B2GP-PLYP-D3(BJ)//ωB97X-D3(BJ) gives the gas-phase dissociative electron attachment e⁻ + SiH2(NsBu2) → SiH2⁻ + NsBu2 (remark: not checked against measurements) a thermochemical threshold Eth(0 K) of 1.94 eV.
r2SCAN+rVV10 predicts that EtI adsorbed on amorphous SiO2 with 4.1 Si-CH3 per nm² (coverage 0.69 per nm², intact) (remark: one small patch, and a learned potential made the glass) has a shortest non-bonded adsorbate I to surface H distance of 3.02 Å, a maximum change in I–C bond length upon adsorption of 0.007 Å, a largest Δr(C–C) upon adsorption of -0.002 Å and a maximum change in C–H bond length upon adsorption of 0.001 Å.
PBEsol on r2SCAN+rVV10 geometries predicts that an antipolar Pbca HfO2 (100) slab in vacuum (6 cation layers) (indices referred to a 10.0 × 5.2 × 5.0 Å cell, in-plane lattice parameters optimized, as-cut areas used, clean surfaces) (remark: not checked against measurements) has a γ_surf (mean of both faces) of 1.9 J m⁻², a ΔE_tot w.r.t. the bulk P21/c phase of 571.2 meV per cation, an E(parent bulk) − E(monoclinic P21/c bulk) of 42.3 meV per cation and an absolute difference in E_vac between the top and bottom surfaces of 0.00 eV.
DFT-r2SCAN predicts that a Ga atom (bonded to 4 O; 3.03 Å from the defect) at an O vacancy holding one H (charge -1; as H on metal; the missing O was bonded to 2 In and 1 Ga; nearest metals Ga at 1.8 Å, In at 2.2 Å, Zn at 2.7 Å, Ga at 3.0 Å and In at 3.2 Å) in InGaZnO4 in a low-density amorphous state at 4.75 g/cm³ (remark: not checked against measurements; a learned potential made the glass; it may ionize in a larger cell; metals trap two of the electrons, and in HSE06 such forms are almost never as stable as charge +1; without the cell's charged background, about 0.2 eV higher per unit of positive charge; with the core hole its sign may differ) has an initial-state ΔBE(Ga 1s) vs. the Ga mean in the defect-free film of 0.03 eV and an initial-state Ga 1s core-level binding energy shift relative to the same atom in the defect-free structure of -0.36 eV.
PBEsol on rescaled r2SCAN geometries gives a free-standing wire, 0.62 nm across and running along [2-1-10], of Ru in No. 194 (6-atom repeat unit) (remark: this method missed its lab check on elements' work functions) a work function of 4.56 eV.
scalar-relativistic Hartree-Fock gives a single gas-phase pair of neutral Ar and Cd atoms (zero of energy at infinitely separated atoms, lowest electronic state obtained) (remark: not checked against measurements) an interatomic potential energy U(r) at r = 0.7 Å of 548.9 eV, an interatomic potential energy U(r) at r = 0.8 Å of 329.3 eV, an interatomic potential energy U(r) at r = 0.9 Å of 206.0 eV, an interatomic potential energy U(r) at r = 1 Å of 134.9 eV, an interatomic potential energy U(r) at r = 1.1 Å of 91.47 eV and an interatomic potential energy U(r) at r = 1.2 Å of 63.35 eV.
r2SCAN+rVV10 predicts that the reaction C2H4(g) → C2H4* (addition to dangling bonds; one C atom bonds to each site) at the two atoms of one dimer (bare Si and bare Si) on bare silicon (001) wafer surface, 2×1 reconstructed (2.36 nm² surface cell) has a ZPE correction to the activation barrier, relative to the adsorbed state of -0.01 eV, a ZPE contribution to the saddle-point energy relative to the separated reactants of 0.06 eV, a ΔZPE_ads before reaction of 0.07 eV and a zero-point vibrational contribution to the energy of reaction, with the separated reactants as the zero of energy and the product as the final state of 0.10 eV.
ωB97M-V//ωB97X-D3(BJ) gives the gas-phase dissociation AlH3(OMe2)⁻ (in loosely held pieces) → AlH2(OMe2) + H⁻ (remark: not checked against measurements; the ion is at best metastable; a dipole-bound anion wouldn't show in this basis) a dissociation energy (T = 0 K) of 2.55 eV.